DFT results

bare Rh(111) surface, ordered monolayer of the phosphonic acid C11H25O4P (R-PO(OH)2 → RPO3H* + ½ H2, R = 11-hydroxyundecyl), coverage 4.02 molecules nm⁻², 1 per surface cell by optB88-vdW on rev-vdW-DF2 geometries (remark: not checked against measurements; noisy by about 0.05 eV) → Φ_bare 5.47 eV
bare Re(0001) surface, ordered monolayer of the carboxylic acid C7H6O2 (R-COOH → RCOO* + ½ H2, R = phenyl), coverage 4.36 molecules nm⁻², 2 per surface cell by rev-vdW-DF2 (remark: not checked against measurements) → Φ_bare 5.28 eV
bare Al(111), ordered monolayer of the alkyne C20H38 (R-C≡CH → RCC* + ½ H2, R = octadecyl), 3.63 molecules per nm², 1 per cell by optB88-vdW on rev-vdW-DF2 geometries (remark: not checked against measurements; noisy by about 0.05 eV) → Φ_bare 4.22 eV
bare Au(111) surface, ordered monolayer of the carboxylic acid C13H23F3O2 (R-COOH → RCOO* + ½ H2, R = 12,12,12-trifluorododecyl), coverage 4.58 molecules nm⁻², 1 per surface cell by optB88-vdW on rev-vdW-DF2 geometries (remark: not checked against measurements; noisy by about 0.05 eV; without the herringbone reconstruction) → Φ_bare 5.46 eV
bare Nb(110) surface, ordered monolayer of the carboxylic acid C13H26O2 (R-COOH → RCOO* + ½ H2, R = dodecyl), coverage 5.21 molecules nm⁻², 2 per surface cell by BEEF-vdW on rev-vdW-DF2 geometries (remark: not checked against measurements) → Φ_bare 4.68 eV
bare Ni(111) surface, ordered monolayer of the phosphonic acid C12H27O3P (R-PO(OH)2 → RPO3H* + ½ H2, R = dodecyl), coverage 3.85 molecules nm⁻², 1 per surface cell by optB88-vdW on rev-vdW-DF2 geometries (remark: not checked against measurements; noisy by about 0.05 eV) → Φ_bare 5.39 eV
bare Ta(110) surface, ordered monolayer of the alkyne C10H18 (R-C≡CH → RCC* + ½ H2, R = octyl), coverage 5.21 molecules nm⁻², 2 per surface cell by optB88-vdW on rev-vdW-DF2 geometries (remark: not checked against measurements; noisy by about 0.05 eV) → Φ_bare 4.99 eV
bare Ir(111) surface, ordered monolayer of the phosphonic acid C12H24F3O3P (R-PO(OH)2 → RPO3H* + ½ H2, R = 12,12,12-trifluorododecyl), coverage 3.93 molecules nm⁻², 1 per surface cell by r2SCAN+rVV10 on rev-vdW-DF2 geometries (remark: not checked against measurements) → Φ_bare 5.63 eV